First-principles data

Calculations on the gas-phase dissociation InBr3(NCMe) → InBr3 + MeCN (NCMe: acetonitrile) with r²SCAN-D4//ωB97X-D3(BJ) (remark: not checked against measurements) yield a ΔE_diss(0 K) of 0.86 eV.
With B2GP-PLYP-D3(BJ)//ωB97X-D3(BJ), we obtain for the gas-phase dissociation S(OMe)2 → S(OMe) + OCH3 (remark: not checked against measurements) a ΔE_diss(0 K) of 2.66 eV.
With r²SCAN-D4//ωB97X-D3(BJ), we obtain for the PF + H channel of gas-phase PHF dissociation (remark: not checked against measurements) a ΔE_diss(0 K) of 3.03 eV.
With PBE0-D3(BJ)//ωB97X-D3(BJ), we obtain for the SnF4 + NH3 dissociation channel of the isolated SnF4(NH3) molecule (remark: not checked against measurements) a ΔE_diss(0 K) of 1.18 eV.
With CCSD(T)//ωB97X-D3(BJ), we obtain for the GeFBr2 + Br channel of gas-phase GeFBr3 dissociation (remark: not checked against measurements) a ΔE_diss(0 K) of 3.20 eV.
Calculations on the gas-phase dissociation SiH2(nPr) → SiH(nPr) + H with B2GP-PLYP-D3(BJ)//ωB97X-D3(BJ) (remark: not checked against measurements) yield a ΔE_diss(0 K) of 2.86 eV.
Calculations on the Sn(OH)3 + F channel of gas-phase SnF(OH)3 dissociation with ωB97M-V//ωB97X-D3(BJ) (remark: not checked against measurements) yield a ΔE_diss(0 K) of 4.80 eV.
Calculations on the gas-phase dissociation MeNHNH2 → NH2NHCH2 + H (parent molecule: methylhydrazine) with ωB97M-V//ωB97X-D3(BJ) (remark: not checked against measurements) yield a ΔE_diss(0 K) of 3.89 eV.
With PBE0-D3(BJ)//ωB97X-D3(BJ), we obtain for the InBr + F channel of gas-phase InFBr dissociation (remark: not checked against measurements) a ΔE_diss(0 K) of 2.73 eV.
With r²SCAN-D4//ωB97X-D3(BJ), we obtain for the gas-phase dissociation AlF3 → AlF2 + F (remark: not checked against measurements) a ΔE_diss(0 K) of 6.48 eV.
Calculations on the gas-phase dissociation PH2(NEt2) → PH2 + NEt2 with ωB97M-V//ωB97X-D3(BJ) (remark: not checked against measurements) yield a ΔE_diss(0 K) of 2.77 eV.
With r²SCAN-D4//ωB97X-D3(BJ), we obtain for the gas-phase dissociation Ir(C4H6) → Ir + 1,3-C4H6 (ligand: butadiene) (remark: not checked against measurements; includes a large, rough spin-orbit shift) a ΔE_diss(0 K) of 2.52 eV.